compound, space group, method, mean nearest-neighbour (NN) distance of strontium for a coordination number of 7 [angstrom], mean nearest-neighbour (NN) distance of calcium for a coordination number of 7 [angstrom]
Sr3CaCl4Br4, Cm, DFT-r2SCAN, 3.051, 2.953